Computed values

crystal & space group & system & theory & result & experiment \\
\hline
cristobalite-type boron phosphate & I-4 & - & G₀W₀@r2SCAN, before the exciton & one-shot GW bandgap before subtracting the exciton binding energy 11.40 eV & - \\
Ba3RuNb4O15 (barium ruthenium niobium oxide) & P4/mbm & - & r2SCAN & bulk modulus 171 GPa & - \\
VNi3P3 (vanadium nickel phosphide) & Pbam & - & r2SCAN+rVV10 & magnetic moment per atom 0.0 μB/atom & - \\
Zn3Sb2P4 & P21/c & - & r2SCAN+rVV10 & density 4.54 g/cc; energy above the lowest-energy combination of other phases 52 meV atom⁻¹; cohesive energy per atom 2.93 eV atom⁻¹ & - \\
LaRuSiO5 & Pbam & - & r2SCAN & volume per atom 12 Å³ per atom & - \\
BaCaPb2Sn2 intermetallic & P-3m1 & start: HSE06 & G₀W₀@HSE06 with spin-orbit coupling & G₀W₀ margin of the topological class 0.68 eV & - \\
HoMnPS & P3m1 & - & r2SCAN+rVV10 & ΔH_f -1.5 eV atom⁻¹ & - \\
Hf2Ti3Co2Pd13 intermetallic & P4/mmm & - & r2SCAN & ΔH_f -0.6 eV atom⁻¹ & - \\
CaAl2C2 & P-3m1 & (01-11) surface & r2SCAN & surface energy σ 1.3 J m-2 & - \\
Mn2InF5 (manganese indium fluoride) & P2_1 & - & r2SCAN+U & maximum atomic magnetic moment μ_max 4.26 μ_B; saturation magnetization 0.00 T; E(lowest non-FM order) − E(FM) -13 meV per magnetic atom & - \\
CaZnMnN2 (calcium zinc manganese nitride) & P3m1 & (11-20) surface plane & r2SCAN & ionization energy 4.2 eV & - \\
chalcopyrite copper gallium selenide & I-42d & - & r2SCAN+rVV10 & density 5.62 g/cc; energy above the lowest-energy combination of other phases -39 meV atom⁻¹; cohesive energy per atom 3.70 eV atom⁻¹ & density = 5.45 g/cm³ (chalcopyrite), cohesive energy = 3.456 eV per atom (mass spectrometry) \\